According to HISS, a Ge vacancy near the interface of SiO2 on Si0.75Ge0.25(110) strained to Si (4.8 Å into the Si0.75Ge0.25 from interface 1, at a site bonded to 1 Ge + 3 Si) (remark: one site in one model; the carrier is trapped on other atoms nearby; the same calculation in HSE06 missed its lab check) has an E_t − E_v (-1/-2), Si0.75Ge0.25 of 0.88 eV.
According to r2SCAN, N on Si's site near the interface of pseudomorphic Si0.75Ge0.25 on Si(001) (3.1 Å into the Si0.75Ge0.25 from interface 1) (remark: one site in one model; one charge is only metastable; the same calculation in HSE06 missed its lab check) has an E_t − E_v (+1/0), Si0.75Ge0.25 of -0.16 eV.